DFT results

compound & case & method & remark & result \\
\hline
interstitial O in amorphous In-Ga-Zn oxide (In:Ga:Zn = 3:1:2) & mean over sites & DD-PBE0 + transition-state theory with r²SCAN prefactors & a learned potential made the glass; not checked against measurements; it may sooner change its charge at most sites; a lower hop is often missed & log10 k_hop, O-O bond passing to a different O pair via the lowest barrier, k in s⁻¹, q = 0, 100 °C -5.9; log10 k_hop, O-O bond passing to a different O pair via the lowest barrier, k in s⁻¹, q = 0, 250 °C -0.5; log10 k_hop, O-O bond passing to a different O pair via the lowest barrier, k in s⁻¹, q = 0, 400 °C 2.6 \\
interstitially incorporated N₂ molecule in amorphous indium-zinc oxide (In:Zn molar ratio of 2:1) & mean across sites adjacent to voids & HSE06 + transition-state theory with r²SCAN prefactors & a learned potential made the glass; not checked against measurements; a lower hop is often missed; one hop doesn't show how mobile it is & log10 of the hop frequency (s⁻¹) of N₂ over its lowest migration barrier at 100 °C, q = 0 -5.1; log10 of the hop frequency (s⁻¹) of N₂ over its lowest migration barrier at 250 °C, q = 0 -0.1; log10 of the hop frequency (s⁻¹) of N₂ over its lowest migration barrier at 400 °C, q = 0 2.6 \\
interstitial oxygen in amorphous indium gallium zinc oxide (In:Ga:Zn = 1:4:1) & avg. over sites & HSE06 (relaxed in HSE06) + transition-state theory with r²SCAN prefactors & a learned potential made the glass; not checked against measurements; it may sooner change its charge at some sites; a lower hop is often missed; leaves out hops that are too fast for the theory, which lowers the mean & log10 ν for the lowest-barrier move of the extra oxide ion, ν in s⁻¹, q = -2, at 100 °C 0.5; log10 ν for the lowest-barrier move of the extra oxide ion, ν in s⁻¹, q = -2, at 250 °C 4.1; log10 ν for the lowest-barrier move of the extra oxide ion, ν in s⁻¹, q = -2, at 400 °C 6.0 \\
hydrogen interstitial defect in a-In-Nb-O, In/Nb = 5/1 & avg. over sites & HISS + transition-state theory with r²SCAN prefactors & a learned potential made the glass; not checked against measurements; in r2SCAN it would probably ionise first at some sites & base-10 logarithm of the transition-state-theory rate (per second) of the lowest-barrier H hop between metal neighbors, q = -1, 100 °C -1.0; base-10 logarithm of the transition-state-theory rate (per second) of the lowest-barrier H hop between metal neighbors, q = -1, 250 °C 3.0; base-10 logarithm of the transition-state-theory rate (per second) of the lowest-barrier H hop between metal neighbors, q = -1, 400 °C 5.2 \\
N₂ molecule at an interstitial site in amorphous InGaZnO with an In:Ga:Zn ratio of 5:1:6 & mean across sites adjacent to voids & HSE06 + transition-state theory with r²SCAN prefactors & a learned potential made the glass; not checked against measurements; a lower hop is often missed; one hop doesn't show how mobile it is & log10 of the hop frequency (s⁻¹) of N₂ over its lowest migration barrier at 100 °C, q = 0 -10.5; log10 of the hop frequency (s⁻¹) of N₂ over its lowest migration barrier at 250 °C, q = 0 -3.7; log10 of the hop frequency (s⁻¹) of N₂ over its lowest migration barrier at 400 °C, q = 0 0.0 \\
H_i in a-InGaZnO₄ (quench rate 3 K/ps) & avg. over sites & r²SCAN + transition-state theory & a learned potential made the glass; not checked against measurements; leaves out hops that are too fast for the theory, which lowers the mean & common logarithm of the proton jump frequency in s⁻¹ from one O to another over the lowest barrier, charge state +1, at 400 °C 8.4 \\
F on O's site in amorphous In-Ga-Zn oxide (In:Ga:Zn = 3:2:1) & mean over sites & HSE06 (relaxed in HSE06) + transition-state theory with r²SCAN prefactors & a learned potential made the glass; not checked against measurements; a lower hop is often missed; one hop doesn't show how mobile it is & decimal logarithm of the per-second rate for F hopping to another site over the lowest barrier, charge +1, at 100 °C -7.2; decimal logarithm of the per-second rate for F hopping to another site over the lowest barrier, charge +1, at 250 °C -1.4; decimal logarithm of the per-second rate for F hopping to another site over the lowest barrier, charge +1, at 400 °C 1.8 \\
hydrogen interstitial defect in a-In-Ge-O, In/Ge = 5/1 & avg. over sites & HSE06 + transition-state theory with r²SCAN prefactors & a learned potential made the glass; not checked against measurements; leaves out hops that are too fast for the theory, which lowers the mean & common logarithm of the proton jump frequency in s⁻¹ from one O to another over the lowest barrier, charge state +1, at 400 °C 8.7 \\
O vacancy occupied by two H in amorphous In-Ga-Zn oxide with In:Ga:Zn = 1:3:2 & avg. over sites & DD-PBE0 + transition-state theory with r²SCAN prefactors & a learned potential made the glass; not checked against measurements; leaves out hops that are too fast for the theory, which lowers the mean & base-10 logarithm of the transition-state-theory rate (per second) of the lowest-barrier H hop between metal neighbors, q = 0, 250 °C 6.2; base-10 logarithm of the transition-state-theory rate (per second) of the lowest-barrier H hop between metal neighbors, q = 0, 400 °C 7.8 \\
interstitially incorporated N₂ molecule in amorphous gallium-zinc oxide (Ga:Zn molar ratio of 1:5) & mean across sites adjacent to voids & HSE06 (relaxed in HSE06) + transition-state theory with r²SCAN prefactors & a learned potential made the glass; not checked against measurements; a lower hop is often missed; one hop doesn't show how mobile it is & log10 of the hop frequency (s⁻¹) of N₂ over its lowest migration barrier at 100 °C, q = 0 -7.6; log10 of the hop frequency (s⁻¹) of N₂ over its lowest migration barrier at 250 °C, q = 0 -1.7; log10 of the hop frequency (s⁻¹) of N₂ over its lowest migration barrier at 400 °C, q = 0 1.5 \\
O vacancy in amorphous In–Mg–O with a cation ratio In:Mg of 5:1 & avg. over sites & HISS + transition-state theory with r²SCAN prefactors & a learned potential made the glass; not checked against measurements & log10(k/s⁻¹) for the lowest-barrier vacancy jump at 100 °C, q = +2 4.0; log10(k/s⁻¹) for the lowest-barrier vacancy jump at 250 °C, q = +2 6.6; log10(k/s⁻¹) for the lowest-barrier vacancy jump at 400 °C, q = +2 8.0 \\
interstitial H in amorphous In-Y oxide (In:Y = 5:1) & mean over sites & HSE06 (relaxed in HSE06) + transition-state theory with r²SCAN prefactors & a learned potential made the glass; not checked against measurements; leaves out hops that are too fast for the theory, which lowers the mean & common logarithm of the proton jump frequency in s⁻¹ from one O to another over the lowest barrier, charge state +1, at 400 °C 8.1 \\
interstitial fluorine in amorphous indium gallium zinc oxide (In:Ga:Zn = 1:1:2) & avg. over sites & DD-PBE0 + transition-state theory with r²SCAN prefactors & a learned potential made the glass; not checked against measurements; a lower hop is often missed; one hop doesn't show how mobile it is & decimal logarithm of the per-second rate for F hopping to another site over the lowest barrier, charge -1, at 100 °C -2.2; decimal logarithm of the per-second rate for F hopping to another site over the lowest barrier, charge -1, at 250 °C 2.1; decimal logarithm of the per-second rate for F hopping to another site over the lowest barrier, charge -1, at 400 °C 4.5 \\
N₂ molecule at an interstitial site in amorphous InGaZnO with an In:Ga:Zn ratio of 4:2:3 & mean across sites adjacent to voids & HSE06 + transition-state theory with r²SCAN prefactors & a learned potential made the glass; not checked against measurements; a lower hop is often missed; one hop doesn't show how mobile it is & log10 of the hop frequency (s⁻¹) of N₂ over its lowest migration barrier at 100 °C, q = 0 -13.4; log10 of the hop frequency (s⁻¹) of N₂ over its lowest migration barrier at 250 °C, q = 0 -6.0; log10 of the hop frequency (s⁻¹) of N₂ over its lowest migration barrier at 400 °C, q = 0 -1.9 \\
interstitial O in amorphous In-Ga-Zn oxide (In:Ga:Zn = 2:1:2) & mean over sites & DD-PBE0 + transition-state theory with r²SCAN prefactors & a learned potential made the glass; not checked against measurements; it may sooner change its charge at some sites; a lower hop is often missed & log10 ν for the lowest-barrier move of the extra oxide ion, ν in s⁻¹, q = -2, at 100 °C 4.7; log10 ν for the lowest-barrier move of the extra oxide ion, ν in s⁻¹, q = -2, at 250 °C 7.0; log10 ν for the lowest-barrier move of the extra oxide ion, ν in s⁻¹, q = -2, at 400 °C 8.2 \\
interstitial O in amorphous In-Ga-Zn oxide (In:Ga:Zn = 1:1:4) & mean over sites & r²SCAN + transition-state theory & a learned potential made the glass; not checked against measurements; it may sooner change its charge at most sites; a lower hop is often missed & log10 k_hop, O-O bond passing to a different O pair via the lowest barrier, k in s⁻¹, q = 0, 100 °C 0.1; log10 k_hop, O-O bond passing to a different O pair via the lowest barrier, k in s⁻¹, q = 0, 250 °C 3.9; log10 k_hop, O-O bond passing to a different O pair via the lowest barrier, k in s⁻¹, q = 0, 400 °C 6.0 \\